Computed values

Task: estimate the r2SCAN result for a Mg substitutional on Cu in AlCuSe4Si in C2, monoclinic (1 out of 6) (remark: doubtful).
Answer: average DOS within approximately ±0.4 eV of the Fermi level 0.226 states/eV per atom

Q: What does RPBE give for CoPt2NiAl4 in Amm2 (under +1.5% of biaxial strain in the (001) plane (on the ordered crystal's own axes)) (remark: doubtful: a missing or small moment may come from starting with too little spin, or none)?
A: The average DOS within approximately ±0.4 eV of the Fermi level is 0.494 states/eV per atom.

Q: What does PBEsol give for a sheet of TaWS3Se (remark: doubtful)?
A: The average DOS within approximately ±0.4 eV of the Fermi level is 0.453 states/eV per atom.

Task: estimate the PBEsol result for a neutral As-on-N antisite defect in AlAsGaN in R3m, rhombohedral (28-atom simulation cell).
Answer: average DOS within approximately ±0.4 eV of the Fermi level 0.140 states/eV per atom